Calculated properties

At the r²SCAN level, Ta_i migration in o-HfO2 [Pca21, #29] (path: the lowest for long-range travel along one line, charge +2) (remark: depends on the cell's size; a rival form or path lies close; not checked against measurements) shows a pressure derivative of the migration barrier, dE_m/dP of 4.5 Å^3.

At the r2SCAN+rVV10 level, (1-ethyl-1,4-cyclohexadiene)(ethylbenzene)ruthenium adsorbed on a full inhibitor layer of acetylacetone (enol) (bound by Hacac → C5H7O2* + ½ H2; 3.4 per nm²) on bare TiN(100) (1.78 nm² cell) (remark: not checked against measurements) shows a molecular ΔE_ads (negative for binding) of -0.70 eV.

At the ωB97M-V//ωB97X-D3(BJ) level, the MoO2Cl2 + SiH3N(CH3)2 → MoO2(N(CH3)2)Cl + SiH3Cl metathesis in the gas phase (remark: not checked against measurements) shows an activation enthalpy at 298 K relative to the separated reactants on the singlet surface of 15.1 kJ/mol.

At the HSE06 on r2SCAN geometries level, an In atom (neighbours O at 2.10, 2.13, 2.18, 2.34 and 2.46 Å; H at 1.92 Å; nearest metal In at 3.07 Å; 1.92 Å from the defect) at an O vacancy holding two H (charge +2; as one H on metal and a hydroxyl; the missing O was bonded to 2 In and 2 Zn; nearest metals In at 2.2 Å, In at 2.6 Å, Zn at 2.7 Å, Zn at 3.0 Å and In at 3.8 Å) in amorphous phase of In-Ga-Zn-O with 2:1:2 cation stoichiometry (remark: such values missed their lab check, which had only other elements; a learned potential made the glass; the structure isn't a minimum in HSE06) shows a ¹¹⁵In NQCC (C_Q) of -226 MHz and a quadrupolar asymmetry parameter ηQ of 0.56.

According to r2SCAN+rVV10, the reaction [C2H3O2]* + HfCl4 → Cl* + [C2H3O2]HfCl3 at a full inhibitor layer of acetic acid (bound by AcOH + OH* → C2H3O2* + H2O; 0.7 per nm²) on methylated amorphous SiO2 as a model for SiOCH, with 2.8 Si–CH3 nm⁻² and 1.4 OH nm⁻² (1.45 nm² cell) (remark: not checked against measurements; one patch of a glass that a learned potential made; the slab may have a lower form) has a transition-state energy relative to the separated reactants of 0.24 eV, an ETS − EIS, with the adsorbed state as initial state (IS) of 1.23 eV, a reaction energy to the adsorbed products, relative to the separated reactants of -0.41 eV and an energy of the separated products relative to the separated reactants of 0.04 eV.

According to r2SCAN+SOC, CaAu4Cd2 [I4/mmm] (r2SCAN structure) has a ballistic conductance per unit area across the (001) plane of 0.406 ×10¹⁵ S/m², a ballistic conductance per unit area across the (100) plane of 0.457 ×10¹⁵ S/m², a ballistic conductance per unit area across the (110) plane of 0.451 ×10¹⁵ S/m², a ballistic conductance per unit area across the (101) plane of 0.426 ×10¹⁵ S/m² and a ballistic conductance per unit area across the (111) plane of 0.436 ×10¹⁵ S/m².

At the RPBE//rev-vdW-DF2 level, CH3CCCCH3* → CH3CC* + CH3C* on Al/Ni-terminated NiAl(110) (remark: not checked against measurements) shows a ΔE_rxn (species adsorbed separately) of 0.33 eV.

At the LAK on r2SCAN geometries level, an O atom (bonded to 1 In, 1 Ga and 2 Zn; 3.61 Å from the defect) at interstitial H (charge +1; as a hydroxyl; nearest metals Zn at 2.3 Å, Zn at 2.3 Å, In at 2.6 Å, Ga at 2.8 Å and In at 3.0 Å) in amorphous phase of In-Ga-Zn-O with 2:1:1 cation stoichiometry (remark: such values missed their lab check; a learned potential made the glass) shows a C_Q(¹⁷O) of -1.38 MHz.